Crystal	Case	Method	Remark	Result
F interstitial at the coincidence-site-lattice interface between RuAl(110) and Ti-terminated TiN(111)	one solute atom per 1.64 nm², matched at 13:21 surface cells, rotated by 11.3°, TiN strained by 1.7% and -1.2%	RPBE	the same calculation in r2SCAN missed its lab check; an idealized interface, with no sites tried inside the TiN; the conductor would break within itself first	Rice-Wang change in the work of separation per solute atom (negative if embrittling) (solute on the RuAl fracture surface) -1.63 eV
amorphous InZnO_x (In/Zn = 1/1)	Zn atom (bonded to 4 O at 1.94 to 2.09 Å) (the lower in coupling of 2 such), defect-free, quenched sample 1	HSE06 on r2SCAN geometries	such values missed their lab check; a learned potential made the glass	quadrupole coupling C_Q of ⁶⁷Zn 16.4 MHz
the gas-phase ion-pair formation e⁻ + SiH3Ph → SiH2Ph⁺ + H⁻ + e⁻	-	B2GP-PLYP-D3(BJ)//ωB97X-D3(BJ)	not checked against measurements	thermochemical threshold energy at 0 K 9.92 eV
β-Si3N4(0001) surface with 6.0 NH2 and 6.0 NH groups per nm²	surface N atom (bonded to 2 Si, and to Al of the adsorbate; 1.4 Å below the adsorbate-free surface's top heavy atom) beside the adsorbed product of the step N-H* + AlEt3 → N-AlEt2* + C2H6, coverage 0.67 per nm²	r2SCAN on r2SCAN+rVV10 geometries	the product may have lower forms	Bader charge of N (ground state) -2.32 e; Bader charge of N (with the core hole, counting its charge) -1.72 e
α-cristobalite SiO2(101) with 4.9 single silanols per nm²	surface O atom (bonded to H and Si, and to Hf of the adsorbate; 0.1 Å above the adsorbate-free surface's top heavy atom; one of 2 alike) beside intact adsorbed HfF4, coverage 0.61 per nm²	r2SCAN+rVV10	-	bond length O-H 0.97 Å; bond length O-Si 1.66 Å; bond length O-Hf (to the adsorbate) 2.37 Å
short-circuited NiSi2(111)/wz-Al0.75Y0.25N(0001)/NiSi2(111) heterostructure with each electrode terminated by its Si plane	8 cation planes thick, ordered alloy with zigzag chains of the rarer cation, fluorite-type NiSi2 strained to fit the film, abrupt single-domain model, planes counted from the interface that the polarization points away from	r2SCAN+rVV10	not checked against measurements	out-of-plane polar cation-anion offset in cation plane 7 0.58 Å; out-of-plane polar cation-anion offset in cation plane 8 0.55 Å
amorphous HfO2 with 6.7×10¹⁴ F atoms/cm²	reaction Hf* + F* + SiI4(g) → HfI* + SiFI3(g) at a top Hf atom (originally bonded to 5 F and 1 O), 1.19 nm² cell	HSE06-D3(BJ)//r2SCAN+rVV10	not checked against measurements; one patch of a glass that a learned potential made; the surface is metastable, as it has a lower form	reaction energy of the ligand's uptake -0.39 eV
non-crystalline Al2O3 with 7.2 surface OH groups per square nanometer	reaction ethanedithiol → C2H5S2* + H* (by S-H scission; ethanedithiol = 1,2-ethanedithiol), 1.11 nm² cell, gas at 10 Pa	transition-state theory on HSE06-D3(BJ)//r2SCAN+rVV10	r2SCAN+rVV10 missed its lab check on sticking probabilities; one patch of a glass that a learned potential made; the product can fall back, so it assumes a further step that takes 1 s; the slab has a lower form; with estimated vibrations	log10 of the net rate per site in s⁻¹, ignoring competing reactions (150 °C) -5.3; log10 of the net rate per site in s⁻¹, ignoring competing reactions (250 °C) -7.3; log10 of the net rate per site in s⁻¹, ignoring competing reactions (350 °C) -8.6; log10 of the net rate per site in s⁻¹, ignoring competing reactions (450 °C) -9.6